Computed values

When a MoBe2(10-10) slab in P6_3/mmc, #194 is calculated with r2SCAN meta-GGA, the surface formation energy is 3.25 J m⁻².